DFT results

Within r2SCAN, interstitial H at the Al₃Sc(111)/N-terminated TiN(111) coincidence interface (areal solute density 1/0.87 nm⁻², commensurate 1:4 surface cells, θ = 0°, ε(TiN) = -3.4%, -3.4%) (remark: not checked against measurements; an idealized interface, with no sites tried inside the TiN) is found to have a segregation energy from an interstitial site in bulk Al3Sc (negative if bound) (most stable site) of -0.90 eV.
Within r2SCAN, interstitial O at the Σ5 (310)[001] STGB in L1_2-ordered Al₃Sc (one solute per 1.06 nm² of boundary area) (remark: not checked against measurements) is found to have a segregation energy from an interstitial site in bulk Al3Sc (negative if bound) (most stable site) of -0.92 eV.
Within RPBE, interstitial B at the coincidence interface of Al₃Sc(111) with N-terminated WC-type TaN(0001) (areal solute density 1/0.87 nm⁻², commensurate 1:4 surface cells, θ = 0°, ε(TaN) = -1.6%, -1.6%) (remark: not checked against measurements; an idealized interface, with no sites tried inside the TaN) is found to have a segregation energy from an interstitial site in bulk Al3Sc (negative if bound) (most stable site) of 0.21 eV.
Within RPBE+D4, interstitial N at the coincidence interface of Al3Sc(111) with two sheets of graphene (area per solute 0.87 nm², commensurate at 3:16 surface cells, twist angle of 30°, in-plane strains of 1.8% and 1.8% in the graphene) (remark: not checked against measurements; an idealized interface, with no sites tried inside the graphene) is found to have a segregation energy from an interstitial site in bulk Al3Sc (negative if bound) (most stable site) of -0.60 eV.